Computed values

compound  symmetry  case  method  remark  average volume per atom [Å³ per atom]
ScTiB₄  #191  1/1 superlattice  AM05  -  9.1
TiRh₂Zn  #123  -  MS-PBEl  -  14.0
AgInI₄  #82  P = 3 GPa  r²SCAN  -  35.6
LaYPt2B2N2  P4mm  -  PET-OMat-S (machine-learned potential)  -  14.0
Pb4S3Se  Pmmn  -  PET-OMat-S (machine-learned potential)  -  33.7
CaZn₂O₃  #157  -  SOGGA  -  13.4
Zr₃PtCu₂Zn₃  #189  -  PET-OMat-S (machine-learned potential)  doubtful: it relaxed to a cell whose proportions differ from the given one's by over 8%  16.9
YZrF₆  #225  uniaxial strain ∥ [110]: +1%  HSE06  -  19.7
Cs₂TiCl₄Br₂  #12  -  PBEsol  -  30.3
Be₂Pb₂PAs₃  #5  -  r²SCAN  -  22.7
CsRbNaAlH₆  #216  -1% (001) biaxial strain  AM05  -  14.9
V4NiPd  Cmmm  -  HSE06  -  12.8
InPbSb₂  #166  -  HISS  -  29.2
Cu₂SiS₂Se  #44  -  PBEsol+D3  -  18.0
PtAgCu₃  #160  -  r²SCAN  -  13.6
Ga4N2PSb  Cm  -  r²SCAN  -  18.9